formation of cyclo[C(CH₃)CH₂CHCHCHCH]* and H* from cyclo[C(CH₃)CH₂CH₂CHCHCH]* on the Mo(110) facet by harmonic transition-state theory on rev-vdW-DF2 (remark: this method missed its lab check on barriers) => log10(k_f/s⁻¹) at 200 °C 11.4, log10(k_f/s⁻¹) at 300 °C 11.8, log10(k_f/s⁻¹) at 400 °C 12.1, log10 k_b (s⁻¹ per site, unit coverages) at 300 °C 5.2, log10 of the reaction probability per gas-surface collision at 300 °C 0.0
the reaction cyclo[C(C(C)(CH2))CHCHC(CH2)CHCH]* + O* → cyclo[C(C(C)(CH))CHCHC(CH2)CHCH]* + OH* on Ru(0001) by harmonic transition-state theory on rev-vdW-DF2 (remark: this method missed its lab check on barriers) => log10(k_f/s⁻¹) at 200 °C, per site at unit coverages -3.7, log10(k_f/s⁻¹) at 300 °C, per site at unit coverages -0.7, log10(k_f/s⁻¹) at 400 °C, per site at unit coverages 1.4, log10 k_b (s⁻¹ per site, unit coverages) at 300 °C 6.0